{"compound": "Ga-Zn-O in the amorphous phase (Ga:Zn at. ratio 1:2)", "system": "Zn atom (bonded to 3 O and 1 H; to 4 O without the defect; 1.97 Å from the defect) at an O vacancy holding one H (charge +1; as H on metal; the missing O was bonded to 1 Ga and 3 Zn; nearest metals Ga at 1.9 Å, Zn at 2.0 Å, Zn at 2.5 Å, Zn at 2.6 Å and Zn at 3.5 Å)", "method": "LAK on r2SCAN geometries", "remark": "such values missed their lab check; a learned potential made the glass", "⁶⁷Zn quadrupolar coupling constant C_Q [MHz]": 33.8}
{"compound": "Ga-Zn-O in the amorphous phase (Ga:Zn at. ratio 2:1)", "system": "Zn atom (bonded to 4 O; 2.82 Å from the defect) at interstitial H (charge -1; as a hydroxyl; nearest metals Ga at 2.4 Å, Zn at 2.5 Å, Ga at 2.7 Å, Zn at 2.8 Å and Ga at 2.9 Å)", "method": "HSE06 on r2SCAN geometries", "remark": "such values missed their lab check; a learned potential made the glass; metals trap two of the electrons; includes a lasting rearrangement of the glass", "⁶⁷Zn quadrupolar coupling constant C_Q [MHz]": 33.2}
{"compound": "Ga-Zn-O in the amorphous phase (Ga:Zn at. ratio 1:1)", "system": "Zn atom (bonded to 5 O at 1.93 to 2.28 Å), defect-free, melt-quenched sample 5", "method": "LAK on r2SCAN geometries", "remark": "such values missed their lab check; a learned potential made the glass", "⁶⁷Zn quadrupolar coupling constant C_Q [MHz]": 20.7}
{"compound": "a-In–Ga–Zn–O with cation ratio In:Ga:Zn = 1:3:6", "system": "Zn atom (neighbours O at 1.89, 1.95 and 2.02 Å; H at 1.71 Å; nearest metal Zn at 2.86 Å; 1.71 Å from the defect) at interstitial H (charge -1; as H on metal; nearest metals Zn at 1.7 Å, Zn at 1.8 Å, Zn at 1.9 Å, Zn at 2.4 Å and Ga at 3.1 Å)", "method": "r2SCAN", "remark": "such values missed their lab check; a learned potential made the glass; usually not the lowest form at this charge; includes a lasting rearrangement of the glass; the sign means little, as η is near 1", "⁶⁷Zn quadrupolar coupling constant C_Q [MHz]": -27.0, "EFG tensor asymmetry": 0.99}
{"compound": "amorphous In-Ga-Zn oxide (In:Ga:Zn = 1:1:4)", "system": "Zn atom (bonded to 4 O; 2.57 Å from the defect) at interstitial H (charge +1; as a hydroxyl; nearest metals Zn at 2.4 Å, Ga at 2.4 Å, Zn at 2.6 Å, In at 2.7 Å and Ga at 2.8 Å)", "method": "LAK on r2SCAN geometries", "remark": "such values missed their lab check; a learned potential made the glass; includes a lasting rearrangement of the glass", "⁶⁷Zn quadrupolar coupling constant C_Q [MHz]": -30.4}
{"compound": "In-Zn-O in the amorphous phase (In:Zn at. ratio 1:5)", "system": "Zn atom (bonded to 4 O and 1 H; to 4 O without the defect; 1.76 Å from the defect) at interstitial H (charge -1; as H on metal; nearest metals Zn at 1.7 Å, Zn at 1.8 Å, Zn at 2.2 Å, Zn at 2.7 Å and Zn at 2.7 Å)", "method": "r2SCAN", "remark": "such values missed their lab check; a learned potential made the glass; usually not the lowest form at this charge", "⁶⁷Zn quadrupolar coupling constant C_Q [MHz]": 18.1, "EFG tensor asymmetry": 0.20}
{"compound": "Ga-Zn-O in the amorphous phase (Ga:Zn at. ratio 1:5)", "system": "Zn atom (bonded to 4 O; to 5 O without the defect; 2.86 Å from the defect) at interstitial H (charge +1; as a hydroxyl; nearest metals Ga at 2.5 Å, Zn at 2.6 Å, Zn at 2.9 Å, Zn at 2.9 Å and Zn at 3.0 Å)", "method": "HSE06 on r2SCAN geometries", "remark": "such values missed their lab check; a learned potential made the glass; the sign means little, as η is near 1", "⁶⁷Zn quadrupolar coupling constant C_Q [MHz]": -30.6}
{"compound": "In-Zn-O in the amorphous phase (In:Zn at. ratio 1:1)", "system": "Zn atom (bonded to 5 O; to 4 O without the defect; 3.83 Å from the defect) at an O vacancy with one H 2.2 Å away (charge -1; as H on metal; the missing O was bonded to 2 In and 1 Zn; the metals nearest to the vacant site are Zn at 1.7 Å, In at 1.7 Å, In at 1.9 Å, Zn at 3.1 Å and Zn at 3.5 Å)", "method": "LAK on r2SCAN geometries", "remark": "such values missed their lab check; a learned potential made the glass; it may ionize in a larger cell; metals trap two of the electrons, and in HSE06 such forms are almost never as stable as charge +1", "⁶⁷Zn quadrupolar coupling constant C_Q [MHz]": -38.2}
{"compound": "In-Zn-O in the amorphous phase (In:Zn at. ratio 2:1)", "system": "Zn atom (bonded to 4 O; 3.74 Å from the defect) at an O vacancy holding two H (charge 0; as two H on metals; the missing O was bonded to 1 In and 2 Zn; nearest metals Zn at 2.0 Å, In at 2.1 Å, Zn at 2.3 Å, In at 3.4 Å and In at 3.4 Å)", "method": "HSE06 on r2SCAN geometries", "remark": "such values missed their lab check; a learned potential made the glass", "⁶⁷Zn quadrupolar coupling constant C_Q [MHz]": 14.2}
{"compound": "a-In–Ga–Zn–O with cation ratio In:Ga:Zn = 3:2:1", "system": "Zn atom (bonded to 4 O at 1.90 to 2.12 Å), defect-free, melt-quenched sample 4", "method": "r2SCAN with semicore states", "remark": "such values missed their lab check; a learned potential made the glass", "⁶⁷Zn quadrupolar coupling constant C_Q [MHz]": 27.5}
{"compound": "amorphous In-Ga-Zn oxide (In:Ga:Zn = 3:1:2)", "system": "Zn atom (bonded to 4 O; to 5 O without the defect; 2.66 Å from the defect) at an O vacancy with one H 4.0 Å away (charge -1; as H on metal; the missing O was bonded to 2 In and 2 Zn; the metals nearest to the vacant site are In at 1.3 Å, In at 1.7 Å, In at 2.8 Å, Zn at 3.8 Å and Ga at 3.8 Å)", "method": "LAK on r2SCAN geometries", "remark": "such values missed their lab check; a learned potential made the glass; metals trap two of the electrons, and in HSE06 such forms are almost never as stable as charge +1", "⁶⁷Zn quadrupolar coupling constant C_Q [MHz]": -14.8}
{"compound": "amorphous In-Zn oxide (In:Zn = 1:2)", "system": "Zn atom (bonded to 4 O; 3.53 Å from the defect) at interstitial H (charge -1; as a hydroxyl; nearest metals Zn at 2.4 Å, Zn at 2.5 Å, Zn at 2.5 Å, Zn at 2.5 Å and In at 3.1 Å)", "method": "r2SCAN", "remark": "such values missed their lab check; a learned potential made the glass; it may ionize in a larger cell; metals trap two of the electrons, and in HSE06 such forms are almost never as stable as charge +1; includes a lasting rearrangement of the glass", "⁶⁷Zn quadrupolar coupling constant C_Q [MHz]": 24.6, "EFG tensor asymmetry": 0.61}
{"compound": "In-Zn-O in the amorphous phase (In:Zn at. ratio 5:1)", "system": "Zn atom (bonded to 4 O; 3.58 Å from the defect) at interstitial H (charge -1; as H on metal; nearest metals In at 1.9 Å, In at 2.0 Å, Zn at 2.7 Å, In at 3.2 Å and In at 3.4 Å)", "method": "r2SCAN", "remark": "such values missed their lab check; a learned potential made the glass; usually not the lowest form at this charge", "⁶⁷Zn quadrupolar coupling constant C_Q [MHz]": 29.7, "EFG tensor asymmetry": 0.42}
{"compound": "amorphous In-Zn oxide (In:Zn = 1:3)", "system": "Zn atom (bonded to 4 O at 1.94 to 2.10 Å) (the higher in coupling of 2 such), defect-free, quenched sample 5", "method": "LAK on r2SCAN geometries", "remark": "such values missed their lab check; a learned potential made the glass", "⁶⁷Zn quadrupolar coupling constant C_Q [MHz]": -20.0}
{"compound": "a-In–Ga–Zn–O with cation ratio In:Ga:Zn = 5:1:3", "system": "Zn atom (bonded to 4 O; 2.74 Å from the defect) at interstitial H (charge -1; as a hydroxyl; nearest metals Zn at 2.3 Å, Zn at 2.4 Å, In at 2.5 Å, Zn at 2.7 Å and Ga at 2.8 Å)", "method": "r2SCAN", "remark": "such values missed their lab check; a learned potential made the glass; the structure isn't a minimum in HSE06; it may ionize in a larger cell; metals trap two of the electrons, and in HSE06 such forms are almost never as stable as charge +1; includes a lasting rearrangement of the glass", "⁶⁷Zn quadrupolar coupling constant C_Q [MHz]": -22.0, "EFG tensor asymmetry": 0.45}
{"compound": "a-In–Ga–Zn–O with cation ratio In:Ga:Zn = 3:1:1", "system": "Zn atom (bonded to 4 O at 1.93 to 2.09 Å), defect-free, melt-quenched sample 8", "method": "LAK on r2SCAN geometries", "remark": "such values missed their lab check; a learned potential made the glass", "⁶⁷Zn quadrupolar coupling constant C_Q [MHz]": 30.3}